## ZnNSe₃ (C2/m)
LDA results
average volume per atom: 19 A^3/atom